Computed values

DFT (r2SCAN) gives RhGe [Pnma] a bulk elastic modulus of 170 GPa.
DFT (r2SCAN) predicts that MnFeGa2 [P4/mmm] has a bulk elastic modulus of 122 GPa.
DFT (r2SCAN) gives BaLaN4 [C2] a bulk elastic modulus of 80 GPa.
DFT (r2SCAN) predicts that Gd2BiN [P4/nmm] has a bulk elastic modulus of 72 GPa.
DFT (r2SCAN) predicts that Sc2SnTe4 [R-3m] has a bulk elastic modulus of 23 GPa.
DFT (r2SCAN) predicts that W2FeB2 [P4/mbm] has a bulk elastic modulus of 318 GPa.
DFT (PBEsol) predicts that Sc6Co5 [I4/mmm] has a bulk elastic modulus of 102 GPa.
DFT (r2SCAN) gives FePdSb6 [C2/m] a bulk elastic modulus of 88 GPa.
DFT (r2SCAN) gives shandite-type Rh3Pb2S2 a bulk elastic modulus of 96 GPa.
DFT (r2SCAN) gives ScAgSn2 [P4/mmm] a bulk elastic modulus of 76 GPa.
r2SCAN+rVV10 gives half-Heusler ScNiSb [F-43m] a bulk elastic modulus of 116 GPa.
r2SCAN+rVV10 predicts that NbTeSe [R3m] has a bulk elastic modulus of 41 GPa.